Simulation summary

Calculations on Zr₂Ti₂Si₃Ge (Pm) with MACE-MPA-0 (machine-learned potential) yield a volume of 16.5 Å³ per atom.